Simulation summary

| Compound | Space group | Case | Method | Remark | Result |
|---|---|---|---|---|---|
| Fe3Al | - | (10-10) slab, ~9 Å slab cut parallel to {10-10} of the hexagonal parent structure, with Ru occupying the outermost Fe sites | MS-B86bl | - | work function φ 4.43 eV |
| HfTi6Sn4 | R-3m | - | r²SCAN | - | lattice parameter along the a axis 5.693 angstrom; length of lattice vector c 22.48 angstrom; D_calc 7.423 g cm⁻³; nearest-neighbor distance averaged over all atoms 2.809 angstrom; minimum atomic pair distance r_min 2.779 angstrom |
| Ca2SnO4 | Pbam | point defect Ir(Sn), 1 out of 4 | SCAN+rVV10 | doubtful: it includes the strain energy of another functional's geometry | substitutional energy 3.60 eV |
| RhCu3Ga3 | P63/m | (0001) surface, 6.2 Å film | HSE | - | calculated E_gap 0.00 eV |
| Ba2PtAuAl4 | - | (010) slab, thickness: approx. 8 Å, indexing: ordered cell | GGA-PBEsol | - | work function φ 3.74 eV |
| NbWMo2 | Immm | (100) surface, 6.3 Å film | r²SCAN | - | electronic DOS in a window of about ±0.2 eV centered on the Fermi energy 0.917 states/eV per atom |
| InFeB2O6 | R-3 | point defect Pb(In), 1 out of 4 | MN15-L | not the ground state; doubtful: the run may have ended in a false, metastable or unconverged electronic or spin state | net spin magnetisation per cell 5 μ_B; largest atomic spin magnetic moment 1.420 μ_B |
| Ca2RuIrSn4 | Amm2 | - | HSE03 | - | electronic DOS in a window of about ±0.4 eV centered on the Fermi energy 0.382 states/eV per atom |
| Ni6In2C | P4/mmm | - | r²SCAN | - | lattice parameter along the a axis 3.814 angstrom; length of lattice vector c 7.374 angstrom |
| UOS | P4/nmm | point defect Br(S), 1 out of 8 | r²SCAN | - | net spin magnetisation per cell 17 μ_B; largest atomic spin magnetic moment 2.166 μ_B |
| IrCoGe2 | Fm-3m | (110) surface, 6.3 Å thick layer | r²SCAN | - | surface energy 0.80 J/m² |
| Sr2NiCuP2 | P-6m2 | - | HSE | doubtful: it includes the strain energy of another functional's geometry | formation enthalpy -0.91 eV/atom |
| Ti4In | Immm | (010) surface, 7.8 Å thick layer | PET-MAD-S 1.6 (machine-learned potential) | - | surface energy 1.90 J/m² |
| Pt2Cu5 | C2/c | (001) surface, 13.6 Å thick layer | HSE | doubtful: it includes the strain energy of another functional's geometry | surface energy 1.81 J/m² |
| FeCoNiAl | F-43m | neutral point defect Al(Ni), 32-atom cell, chemical potentials of the pure elements | HSE | doubtful: it includes the strain energy of another functional's geometry | E_f 1.60 eV |
| ordered Cd0.25Zn0.625Hg0.125S0.25Te0.75 | Amm2 | - | Stillinger-Weber (force field) | - | arithmetic mean of the Voigt and Reuss shear moduli 23.48 GPa; Young's modulus E in the Hill approximation 62.09 GPa; highest Gamma-point phonon wavenumber of the calculated cell 408.3 cm^-1; energy relative to the composition-weighted average of CdHg3STe3 and CdZn3STe3 in their Pmm2 forms 1.604 meV per atom; Hill-averaged Poisson ratio 0.322; polycrystalline longitudinal elastic wave velocity v_l 3.905 km/s |